MACE-MPA-0 (machine-learned potential) run on HfNiZn5 in P4/mmm finished: elastic constant C44 = 72.80 GPa, Poisson's ratio (Voigt–Reuss–Hill average) = 0.298, isotropic aggregate V_P = 4.340 km s⁻¹, S-wave velocity of the polycrystalline material = 2.329 km s⁻¹, Debye temperature Θ_D from the average sound velocity = 307.1 K